DFT results

1. SrGeP2O8 (C2/m), +2.4% biaxial strain in the (001) plane, other dimensions held: DFT-PBEsol lowest photon energy hν with α ≥ 10 μm⁻¹ 5.016 eV, R at 589 nm 8.048 %, real part of the complex refractive index at 589 nm 1.792, optical extinction coefficient at a wavelength of 589 nm 0.000, real part of the complex refractive index at 193 nm 1.830, optical extinction coefficient at a wavelength of 193 nm 0.253
2. INiO$_6$Rb (P312), pressure: 3 GPa: DFT-r2SCAN lowest photon energy hν with α ≥ 10 μm⁻¹ 2.005 eV, R at 589 nm 28.75 %, real part of the complex refractive index at 589 nm 3.115, optical extinction coefficient at a wavelength of 589 nm 0.745, real part of the complex refractive index at 193 nm 1.289, optical extinction coefficient at a wavelength of 193 nm 0.641
3. 2H-tungsten diselenide, strained +2.25% in shear between [1-100] and [11-20]: r2SCAN+rVV10 lowest photon energy hν with α ≥ 10 μm⁻¹ 1.795 eV, R at 589 nm 38.63 %, real part of the complex refractive index at 589 nm 4.232, optical extinction coefficient at a wavelength of 589 nm 0.457, real part of the complex refractive index at 193 nm 1.825, optical extinction coefficient at a wavelength of 193 nm 2.402 [experiment: unstrained WSe2 (P63/mmc): refractive index = 4.5 (at 589 nm, only one index listed)]
4. Ga2SeSTe (Cc), +1.5% shear strain between [010] and [001]: DFT-r2SCAN lowest photon energy hν with α ≥ 10 μm⁻¹ 2.874 eV, R at 589 nm 23.59 %, real part of the complex refractive index at 589 nm 2.889, optical extinction coefficient at a wavelength of 589 nm 0.000, real part of the complex refractive index at 193 nm 1.989, optical extinction coefficient at a wavelength of 193 nm 1.983
5. Nb$_2$Se$_6$Sr (P-31m): MN12-L lowest photon energy hν with α ≥ 10 μm⁻¹ 1.164 eV, R at 589 nm 37.10 %, real part of the complex refractive index at 589 nm 3.222, optical extinction coefficient at a wavelength of 589 nm 1.632, real part of the complex refractive index at 193 nm 1.612, optical extinction coefficient at a wavelength of 193 nm 1.578
6. chalcopyrite magnesium silicon arsenide, -3% biaxial strain parallel to (100): HLE17 lowest photon energy hν with α ≥ 10 μm⁻¹ 2.657 eV, R at 589 nm 28.83 %, real part of the complex refractive index at 589 nm 3.319, optical extinction coefficient at a wavelength of 589 nm 0.026, real part of the complex refractive index at 193 nm 1.755, optical extinction coefficient at a wavelength of 193 nm 2.376
7. Pb2SnZnTe4 (Pm): DFT-r2SCAN lowest photon energy hν with α ≥ 10 μm⁻¹ 1.911 eV, R at 589 nm 42.68 %, real part of the complex refractive index at 589 nm 4.537, optical extinction coefficient at a wavelength of 589 nm 1.000, real part of the complex refractive index at 193 nm 1.185, optical extinction coefficient at a wavelength of 193 nm 1.791
8. mercuric telluride (P3$_2$21), ε_[0001] = -3.6%, uniaxial: DFT-HSE06 lowest photon energy hν with α ≥ 10 μm⁻¹ 2.346 eV, R at 589 nm 36.06 %, real part of the complex refractive index at 589 nm 3.998, optical extinction coefficient at a wavelength of 589 nm 0.180, real part of the complex refractive index at 193 nm 1.078, optical extinction coefficient at a wavelength of 193 nm 1.706 [experiment: unstrained HgTe (F-43m): refractive index = 3.7]
9. Au$_2$O$_4$PTl (I-42m): DFT-r2SCAN lowest photon energy hν with α ≥ 10 μm⁻¹ 2.220 eV, R at 589 nm 24.14 %, real part of the complex refractive index at 589 nm 2.902, optical extinction coefficient at a wavelength of 589 nm 0.277, real part of the complex refractive index at 193 nm 2.171, optical extinction coefficient at a wavelength of 193 nm 1.332
10. Cs2GaH4F (P4/mmm), on the lattice of Cs2AlH4F: RS-DDH lowest photon energy hν with α ≥ 10 μm⁻¹ 5.558 eV, R at 589 nm 6.226 %, real part of the complex refractive index at 589 nm 1.665, optical extinction coefficient at a wavelength of 589 nm 0.000, real part of the complex refractive index at 193 nm 1.970, optical extinction coefficient at a wavelength of 193 nm 0.360
11. Al$_3$BInP$_5$ (R3m): DFT-r2SCAN lowest photon energy hν with α ≥ 10 μm⁻¹ 3.211 eV, R at 589 nm 27.93 %, real part of the complex refractive index at 589 nm 3.240, optical extinction coefficient at a wavelength of 589 nm 0.072, real part of the complex refractive index at 193 nm 1.635, optical extinction coefficient at a wavelength of 193 nm 2.891
12. pyrochlore Lu$_2$O$_7$Pt$_2$, ε$_{biax}$ = -3.6% in the (111) plane, all other strains zero: DFT-r2SCAN lowest photon energy hν with α ≥ 10 μm⁻¹ 3.383 eV, R at 589 nm 21.65 %, real part of the complex refractive index at 589 nm 2.741, optical extinction coefficient at a wavelength of 589 nm 0.000, real part of the complex refractive index at 193 nm 2.020, optical extinction coefficient at a wavelength of 193 nm 1.337
13. As$_2$In$_2$ORb$_2$ (C2/m): DFT-HSE06 lowest photon energy hν with α ≥ 10 μm⁻¹ 2.787 eV, R at 589 nm 23.45 %, real part of the complex refractive index at 589 nm 2.861, optical extinction coefficient at a wavelength of 589 nm 0.209, real part of the complex refractive index at 193 nm 1.632, optical extinction coefficient at a wavelength of 193 nm 2.029
14. YScO3 (Pnma): GW (G0W0 from r2SCAN) lowest photon energy hν with α ≥ 10 μm⁻¹ 7.200 eV, R at 589 nm 10.61 %, real part of the complex refractive index at 589 nm 1.966, optical extinction coefficient at a wavelength of 589 nm 0.000, real part of the complex refractive index at 193 nm 2.397, optical extinction coefficient at a wavelength of 193 nm 0.000
15. CdPb$_3$S$_4$ (P-43m): DFT-HSE06 lowest photon energy hν with α ≥ 10 μm⁻¹ 2.639 eV, R at 589 nm 23.89 %, real part of the complex refractive index at 589 nm 2.912, optical extinction coefficient at a wavelength of 589 nm 0.014, real part of the complex refractive index at 193 nm 1.419, optical extinction coefficient at a wavelength of 193 nm 2.039
16. As$_4$Co$_3$IrTi$_4$ (P-43m): TASK lowest photon energy hν with α ≥ 10 μm⁻¹ 2.275 eV, R at 589 nm 46.94 %, real part of the complex refractive index at 589 nm 5.347, optical extinction coefficient at a wavelength of 589 nm 0.159, real part of the complex refractive index at 193 nm 1.983, optical extinction coefficient at a wavelength of 193 nm 2.068